{"formula": "an O vacancy with added H near the interface of amorphous ZrO2 on amorphous Al2O3", "case": "5.2 Å into the amorphous Al2O3 from interface 1", "xc": "DFT-HSE06", "remark": "one site in one model; a nearby site is lower; a lower state of another sort isn't counted; a lower structure may be missing; the passivant doesn't stay bonded at the defect; includes a wider rearrangement of the stack; its depth differs with its charge; not checked against measurements", "binding energy (positive if bound) relative to interstitial H 4.7 Å into the amorphous Al2O3 (Fermi level at the VBM of amorphous ZrO2) [eV]": 1.51}